Simulation summary

1. (100)-oriented Si$_{0.5}$Ge$_{0.5}$ in the 2×1 dimer reconstruction with one chemisorbed H at every dimer atom, Al atom (in C4H10AlO; bonded to O and C, and to Si of the surface) of the adsorbed product of the step Si-H* + AlMe2(OiPr) → Si-AlMe(OiPr)* + CH4, θ = 0.82 nm⁻²: HSE06 ΔSCF on r2SCAN+rVV10 geometries (remark: its lab check passed, but had no case like this; one random arrangement of the alloy; its calibration, in a metal, may not carry over; the product may have lower forms) core-level Al 2p3/2 binding energy (from the vacuum level of the adsorbate-free surface, calibrated to one measured line) 78.11 eV
2. bare Al(111), surface Al atom (bonded to 9 Al, and to N of the adsorbate; 0.1 Å above the adsorbate-free surface's top heavy atom; one of 2 alike) beside reacted NO (split into N (on Al) and O (on Al)), coverage 0.91 per nm²: PBEsol ΔSCF on r2SCAN+rVV10 geometries (remark: its lab check passed, but had no case like this; other products may be lower) core-level Al 2p3/2 binding energy (from the Fermi level, calibrated to one measured line) 72.71 eV, core-level Al 2p3/2 binding-energy shift (relative to the substrate's own line) 0.06 eV
3. bare amorphous Al2O3, surface Al atom (bonded to 4 O, and to F of the adsorbate; 1.1 Å below the adsorbate-free surface's top heavy atom) beside reacted WF6 (split into F5W (on Al and O) and F (on Al)), coverage 0.90 per nm²: PBEsol ΔSCF on r2SCAN+rVV10 geometries (remark: its lab check passed, but had no case like this; one small patch, and a learned potential made the glass; its calibration, in a metal, may not carry over; other products may be lower) core-level Al 2p3/2 binding energy (from the vacuum level of the adsorbate-free surface, calibrated to one measured line) 80.23 eV
4. bare NiSi(010), in the setting Pnma, whose b is the shortest axis, Al atom (bonded to O and 2 C, and to 2 Ni of the surface) of intact adsorbed AlMe2(OiPr), coverage 0.44 per nm²: PBEsol ΔSCF on r2SCAN+rVV10 geometries (remark: its lab check passed, but had no case like this; the thin slab distorts; the surface is metastable, as it has a lower form; its calibration, in a metal, may not carry over; at best metastable, as a reacted form is lower) core-level Al 2p3/2 binding energy (from the Fermi level, calibrated to one measured line) 73.08 eV
5. AlN(0001), with three F for every four top Al atoms, surface Al atom (bonded to F and 3 N; 1.7 Å below the adsorbate-free surface's top heavy atom; one of 2 alike) beside reacted GaMe3 (split into C2H6Ga (on Al and F) and CH3 (on Al)), coverage 1.00 per nm²: PBEsol ΔSCF on r2SCAN+rVV10 geometries (remark: its lab check passed, but had no case like this; the slab has an unscreened polarization field; the slab's own field lowers the top's lines by roughly 0.55 eV against the substrate's; its calibration, in a metal, may not carry over; other products may be lower) core-level Al 2p3/2 binding energy (from the vacuum level of the adsorbate-free surface, calibrated to one measured line) 79.37 eV
6. adsorbate-free W(110), Al atom (bonded to 3 C, and to 3 W of the surface) of intact adsorbed AlEt3, θ = 0.88 nm⁻²: r2SCAN ΔSCF on r2SCAN+rVV10 geometries (remark: its lab check passed, but had no case like this; its calibration, in a metal, may not carry over; at best metastable, as a reacted form is lower) core-level Al 2p3/2 binding energy (from the Fermi level, calibrated to one measured line) 72.37 eV
7. (101)-oriented α-cristobalite SiO$_{2}$ with a single-silanol surface concentration of 4.9 × 10¹⁴ cm⁻², Al atom (bonded to 3 C, and to O of the surface) of intact adsorbed Al(iPr)3, θ = 0.61 nm⁻²: PBEsol ΔSCF on r2SCAN+rVV10 geometries (remark: its lab check passed, but had no case like this; its calibration, in a metal, may not carry over) core-level Al 2p3/2 binding energy (from the vacuum level of the adsorbate-free surface, calibrated to one measured line) 77.28 eV
8. pristine monoclinic HfO$_{2}$(001), Al atom (bonded to 3 Cl, and to 2 O of the surface) of intact adsorbed AlCl3, θ = 0.95 nm⁻²: PBEsol ΔSCF on r2SCAN+rVV10 geometries (remark: its lab check passed, but had no case like this; the surface is metastable, as it has a lower form; its calibration, in a metal, may not carry over; at best metastable, as a reacted form is lower) core-level Al 2p3/2 binding energy (from the vacuum level of the adsorbate-free surface, calibrated to one measured line) 79.57 eV
9. Si(100)-(2×1) with the dangling bond of every dimer atom saturated by one Cl, Al atom (in C6H18AlN3; bonded to 3 N, and to Cl of the surface) of reacted Al(NMe2)3 (turned into C6H18AlClN3 (with Cl from the slab, on Si)), θ = 0.85 nm⁻²: r2SCAN ΔSCF on r2SCAN+rVV10 geometries (remark: its lab check passed, but had no case like this; its calibration, in a metal, may not carry over; other products may be lower) core-level Al 2p3/2 binding energy (from the vacuum level of the adsorbate-free surface, calibrated to one measured line) 78.17 eV
10. pristine GaN(10$\bar{1}$0), Al atom (in C2H5Al; bonded to C, and to 2 N and Ga of the surface) of reacted AlEt3 (split into C2H5Al (on Ga and N) and 2 × C2H5 (on Ga)), θ = 1.01 nm⁻²: PBEsol ΔSCF on r2SCAN+rVV10 geometries (remark: its lab check passed, but had no case like this; its calibration, in a metal, may not carry over; other products may be lower) core-level Al 2p3/2 binding energy (from the vacuum level of the adsorbate-free surface, calibrated to one measured line) 79.01 eV
11. Ir(111) surface with a 1/4 ML (2×2) oxygen overlayer in fcc hollow sites, Al atom (bonded to 3 N, and to O of the surface) of intact adsorbed Al(NMe2)3, θ = 0.98 nm⁻²: RPBE ΔSCF on r2SCAN+rVV10 geometries (remark: its lab check passed, but had no case like this; its calibration, in a metal, may not carry over) core-level Al 2p3/2 binding energy (from the Fermi level, calibrated to one measured line) 73.25 eV